Calculated properties

La2Ru2Sn (C2/c) was studied in DFT (r2SCAN), where its absorption cross section per unit volume of a small sphere in water from 400 to 700 nm equals 12 μm²/μm³ and its absorption cross section per unit volume of a small sphere in water from 700 to 1350 nm equals 3.6 μm²/μm³.

Pd2GeSb (Pmc21) was studied in DFT (r2SCAN), where its absorption cross section per unit volume of a small sphere in water from 400 to 700 nm equals 17 μm²/μm³ and its absorption cross section per unit volume of a small sphere in water from 700 to 1350 nm equals 5.4 μm²/μm³.

Within DFT (r2SCAN), NbMn4Fe (F-43m) is found to have an absorption cross section per unit volume of a small sphere in water from 400 to 700 nm of 9.8 μm²/μm³ and an absorption cross section per unit volume of a small sphere in water from 700 to 1350 nm of 3.1 μm²/μm³.

Within DFT (r2SCAN), MgAg2Zn3 (C2/m) is found to have an absorption cross section per unit volume of a small sphere in water from 400 to 700 nm of 10 μm²/μm³ and an absorption cross section per unit volume of a small sphere in water from 700 to 1350 nm of 2.4 μm²/μm³.

Within DFT (r2SCAN), PdAu4Zn3 (I4/mmm) is found to have an absorption cross section per unit volume of a small sphere in water from 400 to 700 nm of 22 μm²/μm³ and an absorption cross section per unit volume of a small sphere in water from 700 to 1350 nm of 2.4 μm²/μm³.

Within r2SCAN+rVV10, Sr2EuSe3 (P-3m1) is found to have an absorption cross section per unit volume of a small sphere in water from 400 to 700 nm of 1.6 μm²/μm³ and an absorption cross section per unit volume of a small sphere in water from 700 to 1350 nm of 1.9 μm²/μm³.

Within DFT (r2SCAN), Cu2Au6Ge (C2/m) is found to have an absorption cross section per unit volume of a small sphere in water from 400 to 700 nm of 22 μm²/μm³ and an absorption cross section per unit volume of a small sphere in water from 700 to 1350 nm of 2.4 μm²/μm³.

Within DFT (r2SCAN), MnFeGe (P-62m) is found to have an absorption cross section per unit volume of a small sphere in water from 400 to 700 nm of 15 μm²/μm³ and an absorption cross section per unit volume of a small sphere in water from 700 to 1350 nm of 3.7 μm²/μm³.

Hf2AuAl2 (C2/m) was studied in DFT (r2SCAN), where its absorption cross section per unit volume of a small sphere in water from 400 to 700 nm equals 18 μm²/μm³ and its absorption cross section per unit volume of a small sphere in water from 700 to 1350 nm equals 5.5 μm²/μm³.

RuPtZnAl (F-43m) was studied in DFT (r2SCAN), where its absorption cross section per unit volume of a small sphere in water from 400 to 700 nm equals 19 μm²/μm³ and its absorption cross section per unit volume of a small sphere in water from 700 to 1350 nm equals 8.3 μm²/μm³.

Sc6GeAs5 (C2/m) was studied in DFT (r2SCAN), where its absorption cross section per unit volume of a small sphere in water from 400 to 700 nm equals 14 μm²/μm³ and its absorption cross section per unit volume of a small sphere in water from 700 to 1350 nm equals 8.1 μm²/μm³.

La2Ir3AlSi4 (P-4m2) was studied in DFT (r2SCAN), where its absorption cross section per unit volume of a small sphere in water from 400 to 700 nm equals 19 μm²/μm³ and its absorption cross section per unit volume of a small sphere in water from 700 to 1350 nm equals 6.2 μm²/μm³.

Within DFT (r2SCAN), Sr2LaSi6 (P6/mmm) is found to have an absorption cross section per unit volume of a small sphere in water from 400 to 700 nm of 24 μm²/μm³ and an absorption cross section per unit volume of a small sphere in water from 700 to 1350 nm of 5.1 μm²/μm³.

Within DFT (r2SCAN), Ti3Mo2Ga (Cmmm) is found to have an absorption cross section per unit volume of a small sphere in water from 400 to 700 nm of 11 μm²/μm³ and an absorption cross section per unit volume of a small sphere in water from 700 to 1350 nm of 4.1 μm²/μm³.

Within DFT (r2SCAN), La4Rh7Sb6 (Im-3m) is found to have an absorption cross section per unit volume of a small sphere in water from 400 to 700 nm of 16 μm²/μm³ and an absorption cross section per unit volume of a small sphere in water from 700 to 1350 nm of 6.0 μm²/μm³.

Within DFT (r2SCAN), SrIn4Ga (Cmcm) is found to have an absorption cross section per unit volume of a small sphere in water from 400 to 700 nm of 9.5 μm²/μm³ and an absorption cross section per unit volume of a small sphere in water from 700 to 1350 nm of 2.6 μm²/μm³.

HfZrS (P3m1) was studied in DFT (r2SCAN), where its absorption cross section per unit volume of a small sphere in water from 400 to 700 nm equals 14 μm²/μm³ and its absorption cross section per unit volume of a small sphere in water from 700 to 1350 nm equals 5.2 μm²/μm³.

Within DFT (r2SCAN), Y2GeSi2 (Immm) is found to have an absorption cross section per unit volume of a small sphere in water from 400 to 700 nm of 13 μm²/μm³ and an absorption cross section per unit volume of a small sphere in water from 700 to 1350 nm of 4.2 μm²/μm³.

Within DFT (r2SCAN), ScPd2 (Pnma) is found to have an absorption cross section per unit volume of a small sphere in water from 400 to 700 nm of 14 μm²/μm³ and an absorption cross section per unit volume of a small sphere in water from 700 to 1350 nm of 5.9 μm²/μm³.

Within r2SCAN+rVV10, Zn(NH3)2Cl (C2/c) is found to have an absorption cross section per unit volume of a small sphere in water from 400 to 700 nm of 1.4 μm²/μm³ and an absorption cross section per unit volume of a small sphere in water from 700 to 1350 nm of 13 μm²/μm³.

Sr2IrSn6 (Amm2) was studied in DFT (r2SCAN), where its absorption cross section per unit volume of a small sphere in water from 400 to 700 nm equals 21 μm²/μm³ and its absorption cross section per unit volume of a small sphere in water from 700 to 1350 nm equals 5.8 μm²/μm³.

TiCrB2 (Amm2) was studied in DFT (r2SCAN), where its absorption cross section per unit volume of a small sphere in water from 400 to 700 nm equals 12 μm²/μm³ and its absorption cross section per unit volume of a small sphere in water from 700 to 1350 nm equals 3.9 μm²/μm³.

Within DFT (r2SCAN), BaCa2Ag2In2 (R-3m) is found to have an absorption cross section per unit volume of a small sphere in water from 400 to 700 nm of 32 μm²/μm³ and an absorption cross section per unit volume of a small sphere in water from 700 to 1350 nm of 5.0 μm²/μm³.

SrAl2H2 (P-3m1) was studied in DFT (r2SCAN), where its absorption cross section per unit volume of a small sphere in water from 400 to 700 nm equals 11 μm²/μm³ and its absorption cross section per unit volume of a small sphere in water from 700 to 1350 nm equals 2.1 μm²/μm³.